Computed values

formula, symmetry, case, method, remark, result
ScNiAlO4, "Imma, No. 74", "neutral scandium antisite on the nickel site, cell size N_atoms = 28", r2SCAN, not the ground state, calculated largest gap near EF 1.699 eV; calculated occupied-unoccupied gap 0.000 eV
HfPtSe3Te, "C2/m, No. 12", -, r2SCAN+rVV10, -, density of states N(E) averaged over approximately EF ± 0.4 eV 0.204 states/eV per atom
MoNiB2, "Pnma, No. 62", "neutral nickel antisite on the molybdenum site, cell size N_atoms = 32", HSE06, -, density of states N(E) averaged over approximately EF ± 0.4 eV 0.229 states/eV per atom
Na2TlPO4, "I-42m, No. 121", "nitrogen substitutional on oxygen, 1 out of 16", DD-RSH-CAM, doubtful, calculated largest gap near EF 3.584 eV
MgCuAgZn6, "Cm, No. 8", -, r2SCAN, -, density of states N(E) averaged over approximately EF ± 0.4 eV 0.256 states/eV per atom
Co5CuAl6, Cmmm, "(010) surface, 12.1 Å film", PBEsol, -, calculated bandgap energy 0.0 eV
V2TiMoO8, "Immm, No. 71", "(001)-oriented surface, t_film = 9.8 Å", PBEsol, -, calculated bandgap energy 0.0 eV
Ga6N3P2As, "C222, No. 21", -, HSE06, -, formation energy -0.3 eV per atom
Ga4N3P, Pm, "O substituting for N (site 3 of 3), 1 in 12", PBEsol, -, energy of substitution -1.3 eV
TiCr2, "Fd-3m, No. 227", "indium substitutional on chromium, 1 out of 16", r2SCAN, -, lattice parameter a 6.885 Å; ⟨d⟩ from the doped site to its 6 NNs 2.585 Å; change in average atomic volume 3.377 %
L12 TaRh3, -, "vanadium substitutional on tantalum, 1 out of 8", BLYP, -, density of states N(E) averaged over approximately EF ± 0.4 eV 0.656 states/eV per atom
Ge5Si, P21, "neutral Ge vacancy (site 4 of 5), 24-atom cell, Si-rich", SOGGA11, doubtful: it includes the strain energy of another functional's geometry, formation enthalpy 2.3 eV